First-principles data

We ran r²SCAN linear response, Monte Carlo on Sr₂ReTcO₆ (strontium rhenium technetium oxide) in I4/m, No. 87 (transition: Curie) and found that its TC (linear response) is 961 K.